HSE06 on r2SCAN geometries gives slip by 1/2[1-10] on the (111) plane in silicon (Fd-3m, #227) (shuffle set, p = 10×10²⁰ cm⁻³) (remark: not checked against measurements; the cell has little or no gap) a γ_usf with in-plane atomic positions held fixed and relaxation along the plane normal of 1801 mJ/m².
DFT (r2SCAN) gives slip by 1/2[1-10] on the (110) plane in zirconium carbide (Fm-3m, #225) (remark: not checked against measurements) a γ_usf with in-plane atomic positions held fixed and relaxation along the plane normal of 2116 mJ/m², a position of the unstable stacking fault as a fraction of the slip vector (normal relaxation only) of 0.5 and a theoretical shear strength from the maximum slope of the γ-surface slip path, with relaxation only perpendicular to the slip plane of 21.09 GPa.